Computed values

MoOCl3 adsorbed on the Si-terminated Mo3Si(110) surface
functional: rev-vdW-DF2
r_max(Mo–Cl), adsorbate-internal bonds: 2.57 angstrom
Mo–O bond length in the adsorbate: 2.16 angstrom